Computed values

formula  space group  case  theory  remark  result
gaseous MnBr2  -  name: manganese dibromide  CCSD(T)//ωB97X-D3(BJ)  not checked against measurements  vertical ionization potential 10.39 eV; adiabatic ionization potential 10.42 eV; EA_vert 1.42 eV; electron affinity E(optimized neutral) − E(optimized anion) 1.44 eV; anion VDE 1.46 eV
a-In₂O₃:H_i  -  model 4 (180 atoms/cell)  HSE06  a learned potential made the glass; the activation energy is too high, to judge by measurements  E_m (long-range, from the deepest site), q = +1 1.38 eV
2H-MoSe₂ (P63/mmc) with a substitutional Ta_Mo density of 6.7×10²⁰ cm⁻³ (4.17% of the Mo sublattice)  -  layered bulk crystal, periodic neutral dopants, pristine r2SCAN+rVV10 cell, no SOC  LAK on r²SCAN+rVV10 geometries  not checked against measurements  energy of the conduction valley at 0.25 of the way from K to H relative to the band edge (undoped host) 0.172 eV; change on doping in the energy of the conduction valley at 0.25 of the way from K to H relative to the band edge 0.012 eV; depth of the valence valley at K below the valence band edge (undoped host) 0.315 eV; change on doping in the depth of the valence valley at K below the valence band edge -0.066 eV
TaN (tantalum mononitride)  P-6m2  cobalt-for-tantalum substitution, chemical potentials bounded by the elemental phases or spontaneous vacancy formation, competing compounds not considered  PBEsol on r²SCAN geometries  not checked against measurements  solution energy of Co under Ta-rich conditions, relative to bulk Co 3.48 eV; solution energy of Co under N-rich conditions, relative to bulk Co 0.81 eV
adsorbed CHOH on Si-terminated NbSi₂(10-12)  -  -  r²SCAN+rVV10//rev-vdW-DF2  the same calculation in rev-vdW-DF2 missed its lab check; the surface itself rearranges  formation energy taking CH₄(g), H₂O(g) and H₂(g) as reference states 1.53 eV
zinc-blende cadmium(II) sulfide  -  interstitial silicon atom  r²SCAN with HSE06 band edges  a lower state may be missing; the guest may have taken a host atom's site; an unsure finite-size correction  E_ZPL (hole capture, initial charge +3) 1.47 eV; relaxation energy for hole capture in charge state +3 0.79 eV; emission FWHM at 300 K for hole capture in charge state +3 0.49 eV
amorphous MgAl2O4  -  reaction Mg-O + H2O → Mg-OH + H-O of one molecule with one Mg-O bond, at one 2.05 Å bond picked as typical, with the attacked Mg bonded to 5 O, and the leaving O to 3 Al and 1 Mg at angles of 96°, 111° and 114° to the bond, in the product  r²SCAN+rVV10  a learned potential made the glass; other bonds change too; the attacked bond doesn't fully break  attacked-Mg Bader charge 1.69 e; net Bader charge on the departing O -1.53 e; Bader charge q of the O from the incoming molecule -1.48 e; AIM charge on the hydrogen atom being transferred 0.63 e
B2 YAu  -  at the r2SCAN equilibrium geometry  r²SCAN + Boltzmann transport with a constant mean free path  not checked against measurements  transverse orbital magnetoresistance ratio averaged over three axes for field times mean free path of 100 T nm 0.65 %; transverse orbital magnetoresistance ratio averaged over three axes for field times mean free path of 1000 T nm 19 %; longitudinal Lorentz-force magnetoresistance Δρ/ρ_0 (three-axis mean, B × mean free path = 100 T nm) 0.25 %; longitudinal Lorentz-force magnetoresistance Δρ/ρ_0 (three-axis mean, B × mean free path = 1000 T nm) 5.0 %
β-gallia  -  copper-for-gallium substitution, charge +1, spin 3/2, on the Ga site with 6 O at a mean 2.00 Å, about Cs symmetry, nucleus: Ga with 4 O at 1.82 to 1.89 Å, 3.4 Å from the atom with the most spin, mean of 2 alike  HSE06  -  ⁶⁹Ga quadrupole coupling constant 25.3 MHz; η_Q 0.69; net spin within the atom's Voronoi cell -0.002 electrons; l = 0 projected spin population in the atom's PAW sphere -0.003 electrons; integrated p spin density inside the atomic PAW sphere -0.004 electrons; d-orbital spin population in the atom's PAW sphere 0.004 electrons
Ni₃Al (trinickel aluminide)  Pm-3m  interstitial chlorine atom, another low site, Cl next to 6 Ni, host Ni displaced off the lattice sites, 1.21 Å from the nearest ideal Ni site  r2SCAN  not checked against measurements; run without spin, though r2SCAN would give the crystal moments; the small cell strains the interstitial, raising its energy  energy above the r2SCAN ground-state configuration (Cl coordinated by 6 Ni, ZPE not included) 0.00 eV
zinc-blende InP  F-43m  interstitial Cu, charge +1, no free-carrier scattering  r²SCAN + T-matrix and Boltzmann transport  this method missed its lab check on dopants that give free carriers; the defect's scattering is probably a little low; rough, as an atom is too loosely held to be harmonic  phonon thermal conductivity at 300 K and a defect density of 1 × 10¹⁷ cm⁻³ 63.7 W/mK; phonon thermal conductivity at 300 K and a defect density of 1 × 10¹⁸ cm⁻³ 60.2 W/mK; κ_L at 300 K with 1 × 10¹⁹ defects/cm³ 46.9 W/mK; lattice heat conductivity for 1 × 10²⁰ defects per cubic centimetre at 300 K 25.4 W/mK; phonon thermal conductivity at 300 K and a defect density of 1 × 10²¹ cm⁻³ 12.2 W/mK
monoclinic (P21/c) HfO2 with Al on 6.25% of the cation sites and compensating vacancies on 1.56% of the O sites, with the dopants filling adjacent cation planes in turn, normal to the polar phase's b axis  -  stress-free, Hf30Al2O63 cell  r²SCAN+rVV10  not checked against measurements  smallest pseudocubic lattice constant 5.084 angstrom; pseudocubic lattice parameter b_pc, with a_pc ≤ b_pc ≤ c_pc 5.144 angstrom; longest pseudocubic lattice parameter 5.283 angstrom
anatase TiO2 with 2 Al for Ti and 1 O vacancy in 8 formula units  -  one quasi-random cell, stress-free, space group P-1  r²SCAN+rVV10  not checked against measurements; the anatase cell is partly reconstructed  effective coordination number of Al 4.8; largest Al displacement magnitude u_max from ideal positions 0.30 angstrom; largest O displacement magnitude u_max from ideal positions 1.28 angstrom
ordered Hf₀.₅Zr₀.₅O₂  Cmmm  gold-for-zirconium substitution  G0W0@r²SCAN + r²SCAN relaxation energies  spin-orbit coupling matters here, and is left out; less sure for a partly filled d or f shell; a charge may not be stable; the host's gap may be too narrow; not converged with the cell's size; not checked against measurements  (+1/0) charge transition level above the VBM 1.83 eV; (0/−1) charge transition level above the VBM 1.75 eV
CHCHCHC(a) → CCHCHC(a) + H(a) on the Ru(0001) facet  -  -  rev-vdW-DF2  not checked against measurements  ΔE of reaction with adsorbates at infinite separation -0.25 eV
Br + Sn system (two neutral atoms in free space)  -  unrestricted formalism, lowest electronic state obtained  scalar-relativistic r²SCAN  -  N_α − N_β at R = 0.8 Å 1; N_α − N_β at R = 0.9 Å 1; N_α − N_β at R = 1 Å 1; N_α − N_β at R = 1.1 Å 1; N_α − N_β at R = 1.2 Å 1; N_α − N_β at R = 1.3 Å 1
OH-terminated amorphous SiO₂ (4.1 OH nm⁻²)  -  reaction [C4H10O3P]* + Mo(PhEt)2 → [C4H10O3P]Mo(PhEt)* + PhEt (Mo(PhEt)2 = bis(ethylbenzene)molybdenum) at a full inhibitor layer of butylphosphonic acid (bound by BuPO3H2 + OH* → PC4H10O3* + H2O; 3.4 per nm²), less one molecule per cell,, 10 Pa gas pressure, 1.45 nm² cell  transition-state theory on rev-vdW-DF2//r²SCAN+rVV10  not checked against measurements; no saddle was found; one patch of a glass that a learned potential made; the products lie above the transition state; the slab has a lower form; with estimated vibrations  log10 γ (γ = reaction probability per collision) at 250 °C -27.2
two H trapped at one O vacancy in amorphous In–Ga–Zn–O with an In:Ga:Zn cation ratio of 3:1:2  -  averaged over sites  r2SCAN  a learned potential made the glass; not checked against measurements; the RPA puts such levels lower in energy  (+2/0) charge transition level below the CBM -1.00 eV; +2/0 defect level depth below the conduction band edge (positive = below E_C), after any hop to a lower-energy site in each charge state -0.93 eV
gaseous SnCl3(NHtBu)  -  name: (tert-butylamido)trichlorotin  r²SCAN-D4//ωB97X-D3(BJ)  not checked against measurements  vertical ionization potential 9.06 eV; EA_vert 0.61 eV; electron affinity E(optimized neutral) − E(optimized anion) 2.05 eV; anion VDE 3.27 eV
Cl + Rb system (two neutral atoms in free space)  -  lowest state found, referenced to the free atoms  scalar-relativistic PBE0  not checked against measurements  pair interaction energy at an interatomic distance of 0.2 Å 11509.5 eV; pair interaction energy at an interatomic distance of 0.25 Å 7046.3 eV; pair interaction energy at an interatomic distance of 0.3 Å 4592.5 eV; pair interaction energy at an interatomic distance of 0.35 Å 3169.9 eV; pair interaction energy at an interatomic distance of 0.4 Å 2290.7 eV; pair interaction energy at an interatomic distance of 0.45 Å 1675.9 eV
bare TiN(100)  -  reaction WF6 → WF6* (between the inhibitors) at a full inhibitor layer of aniline (bound by aniline → C6H6N* + ½ H2; 4.5 per nm²), less one molecule per cell,, 1.78 nm² cell  optB88-vdW//r²SCAN+rVV10  not checked against measurements; the adsorbed precursor is ionized, so this holds only at about one per cell; the top may be a constrained point on the way into the layer  surface reaction barrier starting from the adsorbed state 0.22 eV
reaction SiH* → H* + Si* on Si-terminated hexagonal MoSi2(10-11)  -  -  r²SCAN+rVV10//rev-vdW-DF2  not checked against measurements  ΔE of reaction with adsorbates at infinite separation -0.27 eV
SiH₃Cl(ads) → SiH₃(ads) + Cl(ads) on Ti₅Si₃(0001) with mixed Si/Ti termination  -  -  r²SCAN+rVV10//rev-vdW-DF2  not checked against measurements; run without spin, with rev-vdW-DF2's change with spin added; the program warned about an electronic state  ΔE of reaction with adsorbates at infinite separation -1.57 eV
amorphous Al2O3 with 7.2 OH per nm²  -  reaction [C4H7O2]* + Mo(CO)6 → [C4H7O2]Mo(CO)5* + CO at a full inhibitor layer of butanoic acid (bound by nPrCOOH + OH* → C4H7O2* + H2O; 4.5 per nm²), 1.11 nm² cell, gas at 10 Pa  transition-state theory on ωB97M-V//r²SCAN+rVV10  not checked against measurements; one patch of a glass that a learned potential made; the slab has a lower form; with estimated vibrations  log10(r_net / s⁻¹) per site at 150 °C, competing reactions neglected -13.8; log10(r_net / s⁻¹) per site at 250 °C, competing reactions neglected -11.2; log10(r_net / s⁻¹) per site at 350 °C, competing reactions neglected -9.4